Computed values

| Formula | Case | Theory | Remark | Result |
|---|---|---|---|---|
| Si•(Si₂Ge) dangling bond near the HfO₂/SiO₂/Si₀.₅Ge₀.₅(001) interface with the Si₀.₅Ge₀.₅ held to the Si in-plane lattice | 0.6 Å into the Si0.5Ge0.5 from interface 4, the lower (001) face of Si0.5Ge0.5 against SiO2, total charge 0, reaction: Si• + H2 → Si-H + H | r2SCAN | one path at one site in one model; the released atom ends up bonded, not free; the same calculation in HSE06 missed its lab check | forward barrier height 0.99 eV |
| free-standing ZrO₂ slab (parent phase: antipolar orthorhombic Pbca, orientation: (010), cation layers: 6) | indexed using lattice parameters 10.1, 5.3 and 5.1 Å, applied biaxial strain of -1.5%, nothing adsorbed | r2SCAN+rVV10 | not checked against measurements | surface energy γ (mean of both faces, relative to the equally strained crystal) 2.06 J/m²; energy above the unstrained bulk P21/c phase 571.0 meV per cation; ΔE_bulk of the parent crystal at the same strain vs. the strain-free m-phase (P21/c) 39.2 meV per cation; absolute vacuum-level difference between the two surfaces 0.00 eV |